First-principles data

Q: What does PET-OMat-S (machine-learned potential) give for a neutral Pt vacancy in TiCoPtAl in I-4m2 (32-atom cell, from the pure elements)?
A: The defect formation energy is 2.71 eV.

Q: What does LDA give for neutral antisite Ag on the Pd sublattice in Ag1 Mg4 Pd2 Rh1 in R-3m (32-atom cell, μ<sub>i</sub> = μ<sub>i</sub>(pure element)) (remark: doubtful: it includes the strain energy of another functional's geometry)?
A: The defect formation energy is 0.85 eV.

Task: estimate the PBEsol result for a neutral Th vacancy in KThCuS3 in Cmcm (36-atom cell, from the pure elements).
Answer: defect formation energy 9.88 eV

Q: What does MACE-MPA-0 (machine-learned potential) give for neutral antisite Al on the As sublattice (next to 1 Al and 3 Ga) in Al1 As1 Ga1 N1 in Cm (36-atom cell, μ<sub>i</sub> = μ<sub>i</sub>(pure element)) (remark: doubtful: it relaxed to a cell whose proportions differ from the given one's by over 8%)?
A: The defect formation energy is 0.82 eV.

Task: estimate the TM result for a neutral missing Cu atom in Au1 Cu1 Si2 Y2 in P-6m2 (24-atom cell, μ<sub>i</sub> = μ<sub>i</sub>(pure element)) (remark: doubtful: it includes the strain energy of another functional's geometry).
Answer: defect formation energy 1.35 eV

Task: estimate the r2SCAN result for a neutral missing N atom (site 3 of 8) in ordered In<sub>0.75</sub>Ga<sub>0.25</sub>N in Cm (32-atom cell, μ<sub>i</sub> = μ<sub>i</sub>(pure element)).
Answer: defect formation energy 2.01 eV

Q: What does r2SCAN+SOC give for neutral antisite Ir on the Pt sublattice (next to 2 Ir and 10 Pt) in Ir1 Pt7 in Fm-3m (supercell size: 32 atoms, chemical potential limit: Pt-rich) (remark: doubtful)?
A: The defect formation energy is -0.25 eV.

Q: What does PBEsol give for neutral antisite Ni on the Co sublattice in Co1 Cu1 Ni1 O4 in Imma (28-atom cell, μ<sub>i</sub> = μ<sub>i</sub>(pure element)) (remark: doubtful)?
A: The defect formation energy is 0.84 eV.